First-principles data

Q: What does r2SCAN on r2SCAN+rVV10 geometries give for a surface Rh atom (bonded to 9 Rh, and to Se of the adsorbate; 0.1 Å above the adsorbate-free surface's top heavy atom) beside reacted H2Se (split into Se (on Rh) and 2 × H (on Rh)) on bare Rh(111) (coverage 1.01 per nm²) (remark: other products may be lower)?
A: The ground-state partial charge on Rh from Bader analysis is -0.03 e and the Bader charge on Rh in the core-hole state, including the charge of the hole is -0.15 e.